{"compound": "LaYRh2", "space_group": "Pm", "method": "HSE06", "calculated band gap [eV]": 0.00}